Relaxed structures from a DFT study of these cases:
- an O vacancy with added H near the interface of amorphous La2O3 on amorphous HfO2
- an O vacancy near the interface of amorphous La2O3 on amorphous HfO2

They can include metastable forms and reference structures, such as a clean host or a free molecule. Learned potentials proposed many of the starting structures, and made any amorphous part.

A periodic cell (HHf40La36O133, charge +3), relaxed in r2SCAN:
210
Lattice="11 0 0 0 11 0 0 0 24.8596" pbc="T T T"
La 1.974 9.184 0.085
O 8.271 2.183 0.337
La 1.202 4.707 0.327
O 4.414 6.186 0.265
Hf 9.67 7.141 0.339
O 0.595 7.358 0.828
La 7.601 10.606 0.931
O 0.709 10.838 0.889
La 4.359 1.97 1.107
La 7.598 4.374 1.383
O 8.899 8.568 1.437
O 0.274 3.041 1.507
O 5.909 8.626 1.553
O 9.488 5.683 1.743
O 2.89 8.545 2.049
O 6.006 0.669 2.315
O 3.697 3.8 2.359
La 3.962 6.057 2.776
La 0.713 0.793 2.974
O 6.343 5.76 2.951
O 3.22 0.836 3.218
La 4.545 9.802 3.206
La 7.701 7.743 3.347
La 0.74 7.944 3.275
O 9.401 0.207 3.408
O 8.072 3.475 3.482
La 10.563 4.279 3.664
O 1.523 5.844 3.68
La 7.523 1.257 4.089
O 0.931 2.596 4.527
La 3.38 2.818 4.527
O 9.71 7.822 4.46
O 6.637 9.468 4.503
O 1.018 9.992 4.456
O 3.876 8.197 4.938
La 6.546 4.615 5.035
O 4.214 5.026 4.951
O 5.755 2.427 5.573
O 7.308 6.665 5.72
La 9.817 10.026 5.663
O 9.928 4.303 5.877
La 2.602 10.441 6.166
O 8.524 0.939 6.283
La 2.634 6.394 6.316
La 5.712 8.258 6.448
O 0.643 7.533 6.517
La 9.553 6.499 6.599
O 2.716 1.84 6.67
La 0.376 2.529 6.877
O 5.074 10.446 7.095
O 0.532 10.743 7.165
La 6.589 1.156 7.467
O 9.025 8.77 7.623
O 1.652 4.438 7.684
O 3.035 8.582 7.749
O 4.357 5.639 7.888
La 3.822 3.364 8.18
La 0.605 8.751 8.501
O 9.618 6.058 8.974
O 5.878 8.035 9.011
O 6.417 3.036 9.078
O 0.418 2.155 9.284
La 4.278 9.823 9.286
O 4.212 1.198 9.485
O 7.339 0.105 9.592
La 8.01 8.727 9.642
La 7.898 4.765 9.875
La 0.622 4.929 9.86
La 4.04 6.519 9.933
O 1.77 7.052 10.022
O 2.034 10.216 9.982
La 9.672 0.836 10.221
O 3.107 4.005 10.396
O 10.185 9.552 10.402
La 2.098 1.352 10.661
O 9.625 3.657 10.706
La 5.941 1.639 10.972
O 3.969 8.55 11.537
O 7.599 6.341 11.615
La 1.364 8.815 11.733
O 6.918 3.682 12.1
O 0.028 1.127 12.213
O 8.243 1.595 12.189
O 3.832 1.594 12.326
H 7.755 2.51 12.263
O 7.775 9.83 12.306
O 4.666 5.856 12.385
O 10.829 7.075 12.38
O 1.097 4.668 12.453
La 3.284 3.874 12.843
La 10.128 3.243 12.904
La 8.756 7.907 13.026
Hf 6.543 5.381 13.086
O 2.058 10.701 13.242
Hf 4.311 7.751 13.306
O 2.314 7.512 13.592
Hf 8.075 0.17 13.697
O 6.05 0.921 13.667
Hf 0.818 6.212 13.84
O 6.315 7.431 13.763
Hf 3.844 0.401 14.002
O 9.899 9.927 14.136
Hf 0.432 0.494 14.19
O 4.449 9.482 14.431
O 9.608 1.523 14.545
O 1.202 2.346 14.534
O 5.45 4.244 14.529
O 10.622 4.657 14.713
O 7.909 5.826 14.698
O 2.462 5.021 14.878
O 4.002 2.099 15.041
O 10.329 7.305 15.037
Hf 6.113 2.258 15.276
O 7.664 9.09 15.423
O 4.487 7.034 15.458
O 7.596 0.747 15.675
Hf 6.621 7.254 15.798
O 2.738 10.852 15.899
O 7.912 3.279 16.018
Hf 1.125 3.745 15.973
Hf 4.171 4.9 16.135
Hf 9.421 5.57 16.107
Hf 9.699 8.996 16.083
O 10.985 0 16.225
O 5.29 0.498 16.445
Hf 3.856 9.018 16.369
Hf 9.293 1.466 16.737
O 2.856 3.475 16.921
O 0.4 5.675 16.865
O 5.331 3.137 17.003
O 8.572 7.251 16.954
O 10.679 2.933 17.14
O 2.174 8.325 17.15
O 5.71 8.589 17.134
Hf 6.808 10.362 17.068
Hf 3.683 1.593 17.244
O 5.97 5.642 17.205
O 8.795 10.435 17.47
O 3.368 6.038 17.619
Hf 1.437 10.323 17.586
O 10.826 8.937 17.758
Hf 7.107 3.756 17.873
O 1.797 1.352 18.049
O 8.783 4.936 17.983
O 7.834 1.842 18.17
O 3.546 10.29 18.171
Hf 1.426 6.564 18.334
O 10.073 1.063 19.039
O 1.401 4.523 19.003
Hf 4.824 6.239 18.995
O 6.246 10.331 18.997
O 4.543 1.675 19.165
Hf 0.545 2.649 19.179
O 8.479 8.467 19.226
Hf 8.882 6.491 19.26
Hf 9.834 10.004 19.345
O 10.854 6.94 19.643
O 0.916 10.329 19.575
O 6.836 6.49 19.651
O 4.433 4.538 19.834
O 7.022 3.435 19.856
Hf 4.449 10.759 19.946
O 2.729 6.63 20.072
O 4.781 7.961 20.052
Hf 6.688 8.622 20.168
Hf 8.411 1.856 20.347
O 9.915 3.305 20.287
O 1.697 2.608 20.83
Hf 5.239 2.832 20.79
Hf 2.423 4.67 20.841
O 8.472 10.749 20.78
O 3.126 9.623 21.105
O 10.338 9.102 21.239
O 9.054 5.852 21.28
O 5.72 9.948 21.404
O 0.63 5.206 21.496
Hf 1.211 9.936 21.488
O 6.689 1.662 21.62
O 4.103 1.035 21.656
Hf 3.616 7.649 21.847
O 7.571 7.939 21.805
O 3.718 3.487 22.024
Hf 10.824 7.024 21.961
Hf 10.103 4.033 22.275
O 6.107 4.232 22.293
O 9.071 2.193 22.378
O 1.54 8.113 22.436
Hf 7.341 5.939 22.502
O 2.982 5.841 22.569
Hf 8.559 9.573 22.558
O 1.081 0.431 22.698
O 5.377 6.691 22.665
Hf 2.474 2.005 22.826
Hf 5 10.724 23.13
O 0.638 3.129 23.353
O 8.385 4.388 23.425
O 9.713 8.102 23.375
Hf 7.244 2.56 23.473
Hf 4.498 4.77 23.613
O 4.112 8.83 23.628
O 10.588 5.745 23.654
O 6.709 9.45 23.823
O 9.071 10.753 23.974
O 3.361 0.58 24.134
O 6.054 0.993 24.212
O 3.061 3.395 24.369
O 7.42 6.633 24.445
La 10.477 1.442 24.574
Hf 5.693 7.767 24.639
O 5.838 3.63 24.753

A periodic cell (HHf40La36O133, charge +3), relaxed in r2SCAN:
210
Lattice="11 0 0 0 11 0 0 0 24.8596" pbc="T T T"
La 1.983 9.19 0.088
O 8.279 2.189 0.333
La 1.205 4.709 0.32
O 4.421 6.191 0.256
Hf 9.682 7.151 0.342
O 0.604 7.371 0.835
La 7.604 10.612 0.93
O 0.72 10.845 0.889
La 4.361 1.975 1.107
La 7.604 4.388 1.386
O 8.893 8.571 1.434
O 0.286 3.044 1.498
O 5.91 8.64 1.546
O 9.508 5.675 1.723
O 2.901 8.556 2.053
O 6.019 0.682 2.312
O 3.696 3.817 2.347
La 3.97 6.062 2.769
La 0.727 0.815 2.974
O 6.355 5.78 2.952
O 3.236 0.861 3.187
La 4.551 9.819 3.213
La 0.763 7.975 3.299
O 9.416 0.221 3.406
La 7.703 7.77 3.363
O 8.087 3.498 3.482
La 10.579 4.303 3.663
O 1.538 5.874 3.71
La 7.538 1.278 4.084
O 0.954 2.622 4.521
La 3.406 2.826 4.528
O 9.718 7.851 4.458
O 6.626 9.481 4.51
O 1.04 10.029 4.468
O 4.23 5.046 4.936
La 6.56 4.638 5.042
O 3.855 8.255 4.973
O 5.772 2.441 5.55
O 7.318 6.688 5.74
La 9.835 10.057 5.677
O 9.95 4.338 5.867
La 2.618 10.431 6.198
O 8.526 0.956 6.278
La 2.63 6.393 6.31
O 0.668 7.599 6.499
La 5.699 8.266 6.483
La 9.574 6.534 6.599
O 2.745 1.853 6.666
La 0.411 2.561 6.869
O 5.069 10.46 7.118
O 0.543 10.781 7.184
La 6.589 1.175 7.465
O 9.072 8.802 7.644
O 1.667 4.48 7.655
O 3.072 8.56 7.816
O 4.396 5.647 7.874
La 3.833 3.373 8.205
La 0.608 8.777 8.508
O 6.42 3.06 9.037
O 9.599 6.064 8.959
O 5.9 8.071 9.028
O 0.496 2.252 9.281
La 4.306 9.877 9.335
O 4.247 1.24 9.54
O 7.383 0.149 9.581
La 8.028 8.788 9.667
La 7.811 4.836 9.804
La 0.58 4.898 9.866
La 3.986 6.574 9.883
O 1.714 7.054 10.015
O 2.037 10.239 9.991
La 9.684 0.929 10.198
O 3.087 4.074 10.378
O 10.19 9.614 10.441
O 9.509 3.607 10.594
La 2.105 1.37 10.679
La 6.076 1.72 11.022
O 3.936 8.571 11.536
O 7.597 6.34 11.621
La 1.312 8.792 11.714
O 6.845 3.753 12.037
O 0.015 1.332 12.219
O 8.268 1.407 12.176
O 10.79 7.032 12.348
O 7.661 9.7 12.346
O 3.826 1.649 12.373
O 1.017 4.621 12.424
O 4.623 5.892 12.369
La 9.691 3.306 12.834
La 3.233 3.913 12.776
La 8.731 7.837 13.038
Hf 6.486 5.387 13.066
O 1.956 10.691 13.181
Hf 4.272 7.76 13.291
Hf 8.195 0.092 13.612
O 2.283 7.471 13.557
O 5.928 0.595 13.658
Hf 0.786 6.151 13.792
O 6.275 7.431 13.782
H 5.843 10.65 13.921
Hf 3.633 0.444 14.014
Hf 0.376 0.59 14.119
O 9.906 9.937 14.059
O 4.407 9.546 14.396
O 5.45 4.236 14.532
O 9.64 1.608 14.563
O 1.414 2.232 14.609
O 10.61 4.586 14.693
O 7.916 5.816 14.673
O 2.449 5.004 14.858
O 10.33 7.289 15.02
O 4.056 2.094 15.069
Hf 6.11 2.245 15.333
O 7.685 9.063 15.429
O 4.456 7.067 15.46
O 7.599 0.728 15.57
Hf 6.622 7.237 15.799
Hf 1.135 3.696 15.932
O 2.745 10.856 15.914
O 7.9 3.273 16.008
Hf 4.154 4.902 16.11
Hf 9.443 5.555 16.092
Hf 9.718 8.988 16.061
O 10.978 10.973 16.176
Hf 3.855 9.015 16.364
O 5.335 0.53 16.496
Hf 9.288 1.47 16.707
O 0.405 5.661 16.846
O 2.865 3.482 16.92
O 5.353 3.134 17.001
O 8.589 7.234 16.952
O 10.685 2.916 17.127
O 2.172 8.333 17.139
O 5.717 8.599 17.113
Hf 6.832 10.357 17.061
O 5.965 5.64 17.186
Hf 3.681 1.592 17.255
O 8.809 10.451 17.445
O 3.368 6.039 17.607
Hf 1.423 10.323 17.568
O 10.816 8.935 17.745
Hf 7.122 3.766 17.883
O 1.79 1.35 18.038
O 8.799 4.925 17.972
O 7.827 1.837 18.138
O 3.546 10.293 18.164
Hf 1.426 6.545 18.318
O 10.069 1.062 19.049
O 1.402 4.521 18.998
Hf 4.82 6.235 18.987
O 6.254 10.323 18.987
O 4.542 1.675 19.162
Hf 0.542 2.65 19.174
Hf 8.89 6.498 19.236
O 8.476 8.473 19.205
Hf 9.834 10.005 19.34
O 6.84 6.487 19.625
O 10.858 6.939 19.625
O 0.914 10.323 19.56
O 4.441 4.529 19.82
O 7.032 3.422 19.853
Hf 4.454 10.755 19.938
O 4.785 7.958 20.042
O 2.74 6.623 20.059
Hf 6.691 8.618 20.162
O 9.916 3.308 20.279
Hf 8.419 1.85 20.352
O 1.7 2.608 20.82
Hf 5.243 2.828 20.792
Hf 2.428 4.67 20.835
O 8.47 10.743 20.776
O 3.128 9.621 21.09
O 10.339 9.101 21.229
O 9.058 5.856 21.267
O 5.721 9.943 21.396
O 0.635 5.209 21.487
Hf 1.215 9.934 21.477
O 4.108 1.034 21.647
O 6.691 1.657 21.621
Hf 3.623 7.65 21.841
O 7.58 7.936 21.793
O 3.721 3.487 22.017
Hf 10.825 7.025 21.955
Hf 10.108 4.036 22.266
O 6.112 4.234 22.283
O 9.075 2.192 22.367
O 1.544 8.113 22.425
Hf 7.348 5.94 22.497
O 2.989 5.842 22.56
Hf 8.561 9.572 22.558
O 1.087 0.429 22.688
O 5.383 6.694 22.656
Hf 2.477 2.004 22.82
Hf 5.007 10.728 23.124
O 0.642 3.129 23.344
O 8.392 4.389 23.414
O 9.718 8.105 23.371
Hf 7.249 2.562 23.475
Hf 4.504 4.773 23.608
O 10.594 5.751 23.645
O 4.119 8.834 23.619
O 6.717 9.453 23.813
O 9.076 10.758 23.969
O 3.367 0.584 24.124
O 6.059 0.995 24.211
O 3.066 3.398 24.36
O 7.425 6.635 24.438
La 10.486 1.442 24.573
Hf 5.7 7.773 24.636
O 5.847 3.637 24.746

A periodic cell (HHf40La36O133, charge +3), relaxed in r2SCAN:
210
Lattice="11 0 0 0 11 0 0 0 24.8596" pbc="T T T"
La 2.027 9.284 0.022
Hf 9.663 7.185 0.248
O 8.284 2.202 0.338
O 4.452 6.214 0.266
La 1.197 4.817 0.402
O 0.598 7.481 0.66
La 7.636 10.61 0.919
O 0.771 10.888 0.937
La 4.484 2.015 1.055
La 7.613 4.412 1.326
O 0.273 3.049 1.534
O 5.999 8.625 1.532
O 9.012 8.604 1.461
O 9.514 5.736 1.677
O 2.919 8.611 2.027
O 6.013 0.65 2.313
O 4.009 3.719 2.472
La 3.994 6.04 2.713
O 1.502 5.73 2.917
O 6.387 5.797 2.89
La 0.798 0.771 3.032
La 0.692 7.939 3.035
La 4.623 9.781 3.195
La 7.802 7.692 3.297
O 8.082 3.497 3.414
O 9.512 0.281 3.46
O 3.228 0.68 3.646
La 10.546 4.273 3.551
La 7.556 1.279 4.087
O 9.844 7.636 4.439
O 0.945 2.647 4.535
O 6.984 9.598 4.474
O 0.977 9.859 4.456
La 3.448 2.854 4.603
La 6.543 4.639 4.96
O 4.156 5.135 4.969
O 4.158 8.301 4.993
O 5.822 2.458 5.536
O 7.339 6.661 5.61
La 9.79 9.998 5.578
O 9.877 4.239 5.802
La 2.685 10.582 6.058
O 8.647 1.008 6.275
La 2.936 6.696 6.427
La 6.145 8.539 6.43
La 9.562 6.396 6.599
O 2.685 1.859 6.668
La 0.185 2.459 6.733
O 0.728 7.187 6.835
O 5.122 10.58 7.1
O 0.48 10.825 7.118
O 8.725 8.655 7.41
La 6.706 1.255 7.516
O 2.971 8.803 7.668
O 1.328 3.941 8.066
O 4.06 5.561 8.092
La 3.634 3.266 8.322
La 0.698 8.857 8.444
O 5.842 8.04 8.921
O 6.574 3.028 9.033
O 9.265 6.079 9.028
La 4.318 9.924 9.264
O 7.185 0.093 9.64
O 4.123 1.238 9.592
La 8.089 8.158 9.583
La 0.749 5.08 9.981
O 1.99 10.299 9.998
La 8.055 4.414 10.109
La 4.298 6.581 10.085
O 1.952 7.144 10.061
O 10.16 9.226 10.318
O 10.117 3.196 10.418
La 9.306 0.372 10.523
O 2.774 3.712 10.504
La 2.059 1.313 10.915
La 5.905 1.676 11.117
O 7.411 6.438 11.424
O 4.032 8.638 11.567
O 5.826 3.922 11.716
La 1.367 8.79 11.73
O 8.21 1.647 12.234
O 10.98 0.794 12.285
O 8.077 9.941 12.263
O 3.805 1.526 12.379
O 10.81 7.048 12.372
O 1.15 4.731 12.482
O 4.496 5.993 12.484
H 7.897 3.237 12.624
O 8.206 4.17 12.73
La 10.344 3.096 12.836
La 3.419 3.893 12.843
Hf 6.505 5.4 12.985
La 8.761 7.904 13.06
O 2.127 10.67 13.272
Hf 4.27 7.823 13.357
Hf 8.142 0.297 13.715
O 6.07 0.95 13.699
O 6.292 7.435 13.726
O 2.261 7.593 13.653
Hf 0.817 6.209 13.872
Hf 3.876 0.407 14.096
Hf 0.494 0.376 14.295
O 9.953 9.86 14.278
O 1.25 2.289 14.497
O 4.518 9.518 14.527
O 9.682 1.496 14.588
O 5.51 4.299 14.555
O 10.637 4.595 14.7
O 7.876 5.937 14.763
O 2.481 5.03 14.891
O 10.289 7.243 15.03
O 4.041 2.166 15.051
Hf 6.144 2.326 15.29
O 4.488 7.066 15.493
O 7.649 9.06 15.475
O 7.614 0.819 15.707
Hf 6.606 7.241 15.79
Hf 1.145 3.718 15.93
O 2.715 10.88 15.909
O 7.962 3.384 16.044
Hf 4.174 4.91 16.139
Hf 9.368 5.447 16.072
Hf 9.678 8.896 16.144
O 0.025 0.083 16.33
O 5.279 0.5 16.429
Hf 3.887 9.022 16.428
Hf 9.339 1.468 16.771
O 0.413 5.663 16.846
O 2.865 3.489 16.934
O 5.357 3.147 17.02
O 8.621 7.195 17.012
O 10.719 2.953 17.149
Hf 6.816 10.376 17.056
O 5.971 5.651 17.232
O 2.187 8.342 17.183
O 5.725 8.586 17.204
Hf 3.712 1.627 17.266
O 8.803 10.445 17.468
O 3.376 6.046 17.628
Hf 1.46 10.342 17.619
O 10.847 8.947 17.787
Hf 7.123 3.785 17.912
O 8.814 4.911 18.022
O 1.844 1.377 18.093
O 7.854 1.88 18.19
O 3.569 10.317 18.184
Hf 1.425 6.555 18.303
O 10.081 1.099 19.023
O 1.425 4.536 19.02
Hf 4.836 6.258 18.996
O 6.267 10.376 18.994
O 4.574 1.707 19.175
Hf 0.578 2.671 19.184
Hf 8.902 6.526 19.209
O 8.489 8.506 19.219
Hf 9.844 10.043 19.338
O 10.87 6.947 19.639
O 0.921 10.393 19.59
O 6.855 6.505 19.668
O 4.449 4.556 19.846
O 7.042 3.463 19.893
O 4.79 7.988 20.044
Hf 4.472 10.794 19.951
O 2.746 6.649 20.078
Hf 6.696 8.646 20.142
Hf 8.434 1.891 20.339
O 9.947 3.315 20.309
Hf 5.251 2.856 20.807
Hf 2.442 4.694 20.847
O 8.495 10.797 20.775
O 1.716 2.627 20.856
O 3.139 9.657 21.101
O 10.354 9.139 21.218
O 9.073 5.881 21.264
O 5.744 9.976 21.396
O 0.65 5.224 21.5
Hf 1.223 9.972 21.49
O 6.704 1.677 21.63
O 4.121 1.066 21.664
Hf 3.621 7.677 21.821
O 7.568 7.984 21.791
Hf 10.836 7.045 21.916
O 3.728 3.511 22.049
Hf 10.131 4.056 22.288
O 6.116 4.263 22.285
O 9.093 2.212 22.397
O 1.551 8.145 22.416
Hf 7.356 5.968 22.45
Hf 8.566 9.619 22.531
O 2.997 5.875 22.574
O 5.388 6.722 22.655
O 1.122 0.431 22.753
Hf 2.47 2.053 22.857
Hf 5.03 10.764 23.115
O 9.694 8.117 23.304
O 0.655 3.142 23.371
O 8.389 4.42 23.413
Hf 7.281 2.586 23.45
Hf 4.503 4.809 23.598
O 10.596 5.771 23.641
O 4.148 8.873 23.614
O 6.742 9.489 23.816
O 9.127 10.746 23.984
O 3.404 0.62 24.15
O 6.096 1.014 24.213
O 3.076 3.458 24.418
O 7.454 6.678 24.408
La 10.5 1.477 24.614
Hf 5.723 7.798 24.607
O 5.856 3.649 24.729

A periodic cell (HHf40La36O133, charge +3), relaxed in r2SCAN:
210
Lattice="11 0 0 0 11 0 0 0 24.8596" pbc="T T T"
La 2.015 9.281 0.006
O 4.45 6.239 0.243
Hf 9.652 7.191 0.23
O 8.283 2.223 0.334
La 1.164 4.819 0.415
O 0.598 7.47 0.647
La 7.632 10.632 0.921
O 0.755 10.879 0.928
La 4.492 2.041 1.034
La 7.639 4.4 1.338
O 6.005 8.638 1.523
O 9.035 8.618 1.465
O 0.25 3.05 1.57
O 9.507 5.759 1.691
O 2.91 8.595 2.025
O 6.023 0.694 2.323
O 4.042 3.736 2.467
La 3.976 6.063 2.653
O 1.477 5.71 2.914
O 6.371 5.814 2.854
La 0.789 0.774 3.02
La 0.665 7.924 3.007
La 4.617 9.806 3.155
La 7.811 7.679 3.263
O 9.502 0.351 3.509
O 8.096 3.539 3.487
O 3.226 0.704 3.619
La 10.564 4.239 3.634
La 7.531 1.31 4.134
O 7.024 9.625 4.415
O 0.958 9.845 4.434
O 9.843 7.631 4.462
O 0.958 2.608 4.559
La 3.412 2.888 4.58
La 6.449 4.678 4.936
O 4.109 5.206 4.914
O 4.163 8.421 5.011
La 9.767 9.998 5.549
O 7.318 6.653 5.596
O 5.806 2.512 5.675
O 10.068 4.203 5.981
La 2.668 10.595 6.02
O 8.557 0.957 6.326
La 2.951 6.76 6.42
La 6.177 8.604 6.373
O 2.7 1.914 6.628
La 9.535 6.379 6.611
La 0.274 2.332 6.86
O 0.731 7.032 6.94
O 5.093 10.595 7.121
O 0.443 10.83 7.091
O 8.724 8.665 7.426
La 6.675 1.217 7.594
O 2.807 8.871 7.606
O 3.905 5.456 8.019
La 3.792 3.174 8.36
La 0.583 8.789 8.47
O 5.735 8.008 8.739
O 1.421 3.061 8.824
O 9.226 6.145 9.02
La 4.173 9.784 9.23
O 6.383 2.925 9.341
O 4.057 1.119 9.608
La 7.926 8.133 9.556
O 7.144 10.959 9.678
O 1.947 7.127 10.012
O 1.845 10.298 9.995
La 8.149 4.417 10.073
La 4.409 6.366 10.124
La 0.905 5.025 10.157
O 10.062 9.091 10.438
O 10.079 3.172 10.509
O 3.251 4.115 10.598
La 9.304 0.258 10.656
La 1.916 1.407 10.719
O 6.828 6.23 11.042
La 5.829 1.363 11.129
O 4.068 8.507 11.538
La 1.466 8.734 11.742
O 10.998 0.852 12.28
O 3.692 1.478 12.346
O 8.158 1.55 12.334
O 10.943 6.944 12.317
O 8.035 9.851 12.285
O 8.499 4.801 12.42
O 1.158 4.572 12.495
O 4.624 5.806 12.521
H 7.208 2.738 12.614
O 6.364 3.247 12.847
La 10.098 3.12 12.897
La 3.388 3.827 12.941
Hf 6.687 5.416 13.04
La 8.956 7.852 12.966
Hf 4.342 7.688 13.339
O 2.082 10.55 13.313
O 2.341 7.436 13.595
O 6.001 0.697 13.693
O 6.414 7.427 13.662
Hf 8.054 0.126 13.82
Hf 0.852 6.133 13.895
Hf 3.856 0.334 14.067
O 9.962 9.797 14.221
Hf 0.5 0.373 14.266
O 4.423 9.417 14.447
O 9.597 1.386 14.609
O 1.244 2.256 14.579
O 5.492 4.528 14.67
O 10.678 4.556 14.749
O 7.906 5.919 14.795
O 2.465 5.018 14.93
O 4.146 2.131 14.97
Hf 6.16 2.498 14.977
O 10.336 7.236 14.969
O 7.656 9.141 15.425
O 4.569 7.081 15.49
O 7.456 0.935 15.747
Hf 6.66 7.261 15.772
O 2.669 10.926 15.881
O 8.075 3.461 15.983
Hf 1.175 3.675 15.994
Hf 9.392 5.401 16.102
Hf 9.705 8.892 16.122
Hf 4.188 4.962 16.181
O 10.999 0.039 16.297
O 5.079 0.096 16.398
Hf 3.973 9.103 16.422
Hf 9.327 1.468 16.732
O 5.469 3.005 16.877
O 2.961 3.466 16.908
O 0.41 5.696 16.867
O 8.628 7.214 16.965
Hf 6.809 10.389 17.065
Hf 3.755 1.567 17.217
O 10.684 2.963 17.163
O 2.235 8.4 17.156
O 5.797 8.546 17.236
O 5.972 5.616 17.289
O 8.824 10.457 17.427
O 3.378 6.116 17.645
Hf 1.465 10.347 17.587
Hf 7.128 3.735 17.84
O 10.864 8.912 17.772
O 1.845 1.424 18.029
O 8.792 4.929 18.037
O 7.89 1.873 18.183
O 3.511 10.357 18.239
Hf 1.426 6.63 18.288
O 10.095 1.101 19.05
O 1.434 4.544 18.994
Hf 4.859 6.285 19.003
O 6.257 10.409 18.995
O 4.59 1.725 19.137
Hf 0.581 2.673 19.181
Hf 8.895 6.537 19.217
O 8.481 8.521 19.192
Hf 9.847 10.051 19.318
O 10.865 6.966 19.649
O 0.924 10.396 19.567
O 6.862 6.534 19.726
O 7.023 3.472 19.841
O 4.433 4.582 19.837
O 4.79 8.022 20.043
Hf 4.465 10.825 19.957
O 2.725 6.685 20.085
Hf 6.7 8.68 20.142
Hf 8.434 1.909 20.32
O 9.941 3.336 20.302
Hf 5.25 2.883 20.781
Hf 2.436 4.718 20.823
O 8.485 10.801 20.755
O 1.709 2.639 20.855
O 3.144 9.692 21.129
O 10.352 9.16 21.205
O 9.077 5.899 21.261
O 5.748 10.002 21.401
O 0.649 5.236 21.5
Hf 1.22 9.998 21.474
O 6.709 1.71 21.614
O 4.126 1.098 21.654
Hf 3.615 7.7 21.811
O 7.583 8.016 21.794
Hf 10.842 7.062 21.907
O 3.72 3.535 22.035
Hf 10.128 4.068 22.278
O 6.109 4.283 22.263
O 9.097 2.222 22.395
Hf 7.351 5.988 22.423
O 1.547 8.172 22.412
Hf 8.578 9.644 22.521
O 2.999 5.899 22.563
O 5.392 6.749 22.643
O 1.114 0.454 22.741
Hf 2.466 2.079 22.848
Hf 5.023 10.78 23.111
O 9.719 8.153 23.305
Hf 7.279 2.608 23.434
O 0.648 3.158 23.378
O 8.381 4.437 23.392
Hf 4.497 4.83 23.58
O 10.582 5.783 23.638
O 4.148 8.892 23.62
O 6.74 9.514 23.819
O 9.117 10.767 23.989
O 3.396 0.644 24.142
O 6.093 1.036 24.206
O 3.073 3.485 24.415
O 7.468 6.7 24.39
La 10.497 1.484 24.602
Hf 5.733 7.817 24.587
O 5.865 3.68 24.719
